When TlGaO2 in Ima2 (carriers: electrons) is calculated with HSE06 hybrid DFT, the min[E_CB2(k) − E_CB1(k)] for k near the CBM (HSE06) is 1.35 eV and the min[E_CB2(k) − E_CB1(k)] for k near the CBM (HSE06, up to 5 eV) is 1.35 eV.
We ran Boltzmann equation in PET-MAD, on a structure that the potential relaxed and DFT didn't on zinc metagermanate in P63/mmc, No. 194 (temperature: 300) and found that its off-diagonal share of the lattice thermal conductivity at room temperature in an MLIP-based BTE calculation is 11.26 %, its Γ_4ph/Γ_total of heat-carrying modes (300 K, BTE, ML potential) is 12.3 %, its cutoff MFP giving half of the total lattice thermal conductivity at room temperature by the BTE with a machine-learned force field is 6.8 nm, its a-axis lattice thermal conductivity at room temperature (BTE, machine-learned potential) is 3.96 W m⁻¹ K⁻¹, its lattice thermal conductivity along the b axis at room temperature from the Boltzmann transport equation with a machine-learning potential is 3.96 W m⁻¹ K⁻¹ and its lattice thermal conductivity along [001] at room temperature obtained by solving the BTE with MLIP force constants is 5.35 W m⁻¹ K⁻¹.